DFT results

At the r2SCAN meta-GGA level, an In atom (bonded to 5 O; 3.00 Å from the defect) at an O vacancy holding two H (charge 0; as two H on metals; the missing O was bonded to 2 Ga and 1 Zn; nearest metals Zn at 1.7 Å, Ga at 2.0 Å, Ga at 2.7 Å, Zn at 2.8 Å and Zn at 3.5 Å) in amorphous InGaZnO4 of low density (5.24 g/cm³) (remark: such values missed their lab check, which had only other elements; a learned potential made the glass; includes a lasting rearrangement of the glass) shows a ¹¹⁵In quadrupolar coupling constant C_Q of 231 MHz and a quadrupolar asymmetry parameter η_Q of 0.61.